Simulation summary

Crystal	Symmetry	Case	experiment	Functional	Remark	Result
AuCrSe$_4$	P2/m, #10	-	-	GAM	-	formation energy per atom -0.09 eV/atom
Ag$_4$Br$_3$I	I$\bar{4}$2m, #121	-	-	r2SCAN+D3(BJ)-ATM	-	effective mass of electrons 0.23 mₑ
CoAlLi$_2$O$_4$	P2/m, #10	-	-	LDA+U	-	computed energy band gap 2.57 eV
Pt$_{10}$RhIr	I4/mmm, #139	+3% (001) biaxial strain, out-of-plane dimension fixed	-	mBEEF	-	computed energy band gap 0.00 eV
Ge$_4$AsP$_3$	I4mm, #107	-	-	GGA-PBEsol	without LO-TO splitting	highest-frequency Γ mode without LO–TO splitting 321 cm-1
SnMgP$_2$O$_8$	C2/m, #12	-	-	PET-OMAD-S (machine-learned potential)	-	G$_{VRH}$ 60.52 GPa; isotropic Young's modulus in the Voigt–Reuss–Hill (VRH) scheme 145.2 GPa; Poisson's ratio (Hill) 0.200; polycrystalline longitudinal sound velocity 6.340 km s⁻¹; aggregate shear-wave velocity V$_S$ 3.883 km s⁻¹; elastic-constant Debye temperature T$_D$ 565.8 K
RuCuO3	Pmmm	-	-	HSE06 hybrid DFT	-	computed energy band gap 0.00 eV
Mg$_2$AsP$_7$	P1, #1	(001) biaxial strain, ε = -1%	-	r2SCAN meta-GGA	-	lowest q = 0 optical phonon frequency ν$_{opt}$ (minus sign if imaginary) 121.1 cm-1
ditantalum boride	R3m, #160	keeping the Zr$_2$B lattice	unstrained Ta2B (C16 (Al2Cu type), I4/mcm): band gap = 0 eV (a metal, no gap)	HSE12s	-	computed energy band gap 0.00 eV
MnFeCoNi	I-4m2	-	-	r2SCAN meta-GGA	doubtful: it relaxed to a cell whose proportions differ from the given one's by over 8%	cell volume per atom 11.9 Å3/atom
LaZrN2	R-3m	on the lattice of YZrN2	-	GGA-PBEsol	-	ρλ perpendicular to the c-axis 13.46 10⁻¹⁶ Ω m²; ρλ along the c-axis 10.80 10⁻¹⁶ Ω m²
hexagonal chromium disilicide	-	-	band gap = 0.3 eV (approximate value)	evGW@r2SCAN	-	computed energy band gap 0.56 eV
Cr$_4$NbTa	F$\bar{4}$3m, #216	keeping the HfNbCr$_4$ lattice	-	MACE-MPA-0 (machine-learned potential)	without LO-TO splitting	highest-frequency Γ mode without LO–TO splitting 268 cm-1
MnPtNi4	Cmmm	+1.5% uniaxial strain along [100]	-	r2SCAN meta-GGA	-	lowest q = 0 optical phonon frequency ν$_{opt}$ (minus sign if imaginary) 136.0 cm-1
In$_2$Rb	Imma, #74	keeping the CsIn$_2$ lattice	-	r2SCAN meta-GGA	without LO-TO splitting	highest-frequency Γ mode without LO–TO splitting 100 cm-1
ReZnO$_3$	R$\bar{3}$, #148	-	-	GGA-PBEsol	-	computed energy band gap 0.73 eV
Zn$_3$Cd$_2$SSe$_4$	R3m, #160	(11$\bar{2}$0) biaxial strain, ε = -1.5%	-	GGA-PBEsol	without LO-TO splitting	highest-frequency Γ mode without LO–TO splitting 323 cm-1
Cd$_4$ZnS$_2$Se$_3$	R3m, #160	(0001) biaxial strain, ε = +1%	-	Stillinger-Weber (force field)	-	strain energy E$_s$ 2.038 meV atom⁻¹; mean biaxial stress (tension positive) 1.276 GPa
TaVAl2	P4/mmm	-	-	MACE-MPA-0 (machine-learned potential)	-	G$_{VRH}$ 41.89 GPa; isotropic Young's modulus in the Voigt–Reuss–Hill (VRH) scheme 116.2 GPa; elastic stiffness coefficient c$_{11}$ 299.8 GPa; elastic stiffness coefficient c$_{12}$ 86.05 GPa; elastic stiffness coefficient c$_{13}$ 141.2 GPa; elastic stiffness coefficient c$_{33}$ 206.8 GPa
PtV$_7$	Im$\bar{3}$m, #229	-	-	N12-SX	-	computed energy band gap 0.00 eV
Zr$_2$TaSe$_6$	P$\bar{3}$m1, #164	-	-	HSE06+D3(BJ)	-	N(E) within ~0.2 eV of E$_F$ 0.266 states/eV per atom
Ga$_3$InAs$_3$N	Pm, #6	-	-	r2SCAN meta-GGA	-	mass density 5.648 g/cm^3; mean distance to the closest neighbouring atom 2.229 Å; lattice constant a 6.339 Å; cell parameter along the b axis 3.891 Å; c-axis length 6.707 Å; interaxial angle β in the conventional cell 90.28 deg
AuLiTe$_2$	P3m1, #156	-	-	GGA-PBEsol	-	formation energy per atom -0.15 eV/atom
Al4AsBi3	P-43m	-	-	r2SCAN meta-GGA	-	cell volume per atom 29.6 Å3/atom